DFT results

compound & symmetry & theory & G [GPa] & modulus of elasticity in tension [GPa] & Poisson's ratio σ & theoretical density [g/cm^3] & bulk modulus −V(∂P/∂V) [GPa] & elastic anisotropy index Aᵁ \\
\hline
CaYRh2Ga & Imm2 & DFT (r2SCAN) & 36.8 & 98.0 & 0.33 & 6.69 & 95.0 & 0.72 \\
Sc2Ru5SiB2 & P4/mbm, no. 127 & DFT (r2SCAN) & 114 & 295 & 0.30 & 8.39 & 240 & 0.06 \\
VMn3Ga2C2 & P3m1, no. 156 & DFT (r2SCAN) & 105 & 260 & 0.23 & 6.83 & 162 & 0.01 \\
3R-Lu2CCl2 & - & r²SCAN+rVV10 & 29.3 & 72.5 & 0.24 & 7.18 & 36.0 & 5.5 \\
Ti4ZnAl3 & P4/mmm, no. 123 & DFT (r2SCAN) & 76.3 & 188 & 0.24 & 4.40 & 118 & 0.99 \\
Zr2Pd3 & I4/mmm, no. 139 & DFT (r2SCAN) & 47.5 & 130 & 0.36 & 9.36 & 157 & 0.84 \\
Cu2MnSe4 & Imma, no. 74 & DFT (r2SCAN) & 20.5 & 55.8 & 0.36 & 5.98 & 65.2 & 0.97 \\
Ti2Al3 & P4/m, no. 83 & DFT (r2SCAN) & 86.8 & 209 & 0.21 & 3.69 & 118 & 0.43 \\
CaNiGe2Si & I4mm, no. 107 & DFT (r2SCAN) & 44.0 & 114 & 0.30 & 5.20 & 93.3 & 0.13 \\
Li2VO2(PO4) & Pna2_1, no. 33 & DFT (r2SCAN) & 44.5 & 110 & 0.23 & 3.14 & 67.5 & 0.30 \\
thulium tritelluride & Cmcm, no. 63 & r²SCAN+rVV10 & 24.7 & 63.1 & 0.28 & 7.83 & 42.1 & 2.2 \\
Y3Co3Si7 & Amm2, no. 38 & DFT (r2SCAN) & 64.2 & 166 & 0.29 & 5.16 & 133 & 0.04 \\
Ta3WIr4 & Pmmm, no. 47 & DFT (r2SCAN) & 139 & 362 & 0.30 & 19.9 & 307 & 0.71 \\
Ca2YAu2 & P4/mbm, no. 127 & DFT (r2SCAN) & 22.4 & 59.2 & 0.32 & 7.07 & 54.3 & 0.40 \\
SrCaPd2Ga4 & Amm2 & DFT (r2SCAN) & 23.7 & 62.0 & 0.31 & 6.26 & 47.7 & 1.5 \\
magnesium hexafluorostannate & R-3, no. 148 & DFT (r2SCAN) & 30.9 & 63.0 & 0.02 & 3.99 & 16.7 & 3.5 \\